Within r2SCAN + spin-orbit coupling, C16H15BrN2O2 (space group Cc) is found to have a spin-splitting energy ΔE (VB) of 0.00 meV and a spin splitting of the conduction band of 0.00 meV.

indium zinc sulfide (ZnIn2S4) (space group I-42m) was studied in r2SCAN + spin-orbit coupling, where its spin-splitting energy ΔE (VB) equals 0.00 meV and its spin splitting of the conduction band equals 0.00 meV.

CaGa2P2 (space group P63/mmc) was studied in r2SCAN + spin-orbit coupling, where its spin-splitting energy ΔE (VB) equals 0.00 meV, its VB spin-splitting coefficient α equals 0.00 eV Å, its spin splitting of the conduction band equals 0.00 meV and its linear spin-splitting coefficient of the conduction band equals 0.00 eV Å.

C10H4Cl6N2 (space group C2/c) was studied in r2SCAN + spin-orbit coupling, where its spin-splitting energy ΔE (VB) equals 0.00 meV, its VB spin-splitting coefficient α equals 0.00 eV Å, its spin splitting of the conduction band equals 0.00 meV and its linear spin-splitting coefficient of the conduction band equals 0.00 eV Å.

BeBrF (space group P2_1/c) was studied in r2SCAN + spin-orbit coupling, where its spin-splitting energy ΔE (VB) equals 0.00 meV, its VB spin-splitting coefficient α equals 0.00 eV Å, its spin splitting of the conduction band equals 0.00 meV and its linear spin-splitting coefficient of the conduction band equals 0.00 eV Å.

hurlbutite (CaBe2(PO4)2) was studied in r2SCAN + spin-orbit coupling, where its spin-splitting energy ΔE (VB) equals 0.00 meV, its VB spin-splitting coefficient α equals 0.00 eV Å, its spin splitting of the conduction band equals 0.00 meV and its linear spin-splitting coefficient of the conduction band equals 0.00 eV Å.

Li3CuHf2Se6 (space group C2/m) was studied in r2SCAN + spin-orbit coupling, where its spin-splitting energy ΔE (VB) equals 0.00 meV, its VB spin-splitting coefficient α equals 0.00 eV Å, its spin splitting of the conduction band equals 0.00 meV and its linear spin-splitting coefficient of the conduction band equals 0.00 eV Å.

TlUO3Cl (space group P21/m) was studied in r2SCAN + spin-orbit coupling, where its spin-splitting energy ΔE (VB) equals 0.00 meV, its VB spin-splitting coefficient α equals 0.00 eV Å, its spin splitting of the conduction band equals 0.00 meV and its linear spin-splitting coefficient of the conduction band equals 0.00 eV Å.

NaCeClF4 (space group C2/m) was studied in r2SCAN + spin-orbit coupling, where its spin-splitting energy ΔE (VB) equals 0.00 meV, its VB spin-splitting coefficient α equals 0.00 eV Å, its spin splitting of the conduction band equals 0.00 meV and its linear spin-splitting coefficient of the conduction band equals 0.00 eV Å.

CaAgScF6 (space group P4_2nm) was studied in r2SCAN + spin-orbit coupling, where its spin-splitting energy ΔE (VB) equals 5 meV, its VB spin-splitting coefficient α equals 0.08 eV Å and its spin splitting of the conduction band equals 0.00 meV.

Within r2SCAN + spin-orbit coupling, GaPTeSe3 (space group P1) is found to have a spin-splitting energy ΔE (VB) of 19 meV, a VB spin-splitting coefficient α of 0.30 eV Å, a spin splitting of the conduction band of 0.00 meV and a linear spin-splitting coefficient of the conduction band of 0.18 eV Å.

Within r2SCAN + spin-orbit coupling, CaWO4·2H2O (space group C2/c) is found to have a spin-splitting energy ΔE (VB) of 0.00 meV, a VB spin-splitting coefficient α of 0.00 eV Å, a spin splitting of the conduction band of 0.00 meV and a linear spin-splitting coefficient of the conduction band of 0.00 eV Å.

Cs3BaGe2Br9 (space group P-3m1) was studied in r2SCAN + spin-orbit coupling, where its spin-splitting energy ΔE (VB) equals 0.00 meV, its VB spin-splitting coefficient α equals 0.00 eV Å, its ΔSO (conduction band) equals 0.16 eV, its spin splitting of the conduction band equals 0.00 meV and its linear spin-splitting coefficient of the conduction band equals 0.00 eV Å.

Within r2SCAN + spin-orbit coupling, Cs3RhBr6 (space group C2/m) is found to have a spin-splitting energy ΔE (VB) of 0.00 meV, a VB spin-splitting coefficient α of 0.00 eV Å, a spin splitting of the conduction band of 0.00 meV and a linear spin-splitting coefficient of the conduction band of 0.00 eV Å.

Within r2SCAN + spin-orbit coupling, demicheleite-(I) (bismuth sulfide iodide) (space group Pnma) is found to have a spin-splitting energy ΔE (VB) of 0.00 meV, a VB spin-splitting coefficient α of 0.00 eV Å, a spin splitting of the conduction band of 0.00 meV and a linear spin-splitting coefficient of the conduction band of 0.00 eV Å.

Within r2SCAN + spin-orbit coupling, K2Bi(IO3)5 (space group Aem2) is found to have a spin-splitting energy ΔE (VB) of 0.00 meV, a spin splitting of the conduction band of 60 meV and a linear spin-splitting coefficient of the conduction band of 0.32 eV Å.